A15 V3As, +0.5% biaxial strain in the (110) plane by DFT-PBEsol -> density 7.354 g cm⁻³, average nearest-neighbor distance 2.406 Å, minimum first-shell distance around As 2.609 Å, d_max from As to its first coordination shell 2.624 Å, (110) out-of-plane strain -0.394 %
Hg5S3Se2 (#119) by DFT-PBEsol -> density 7.816 g cm⁻³, average nearest-neighbor distance 2.580 Å, lattice parameter along the a axis 4.234 Å, unit-cell edge length c 29.79 Å, average nearest-neighbor distance at the 4-coordinate Hg site 2.589 Å
hafnium silicate (#20) by DFT-PBE -> density 3.498 g cm⁻³, average nearest-neighbor distance 1.731 Å, lattice parameter along the a axis 11.28 Å, b-axis lattice constant 11.36 Å, unit-cell edge length c 8.023 Å, average nearest-neighbor distance at the 4-coordinate Hf site 1.941 Å [measured: HfSiO4 (tetragonal, I41/amd): density = 7 g/cm³ (298 K)]
Li-Pd-Mg compound LiPd2Mg (#225) by DFT-PBE -> density 6.828 g cm⁻³, average nearest-neighbor distance 2.681 Å, lattice parameter along the a axis 6.192 Å, average nearest-neighbor distance at the 8-coordinate Mg site 2.681 Å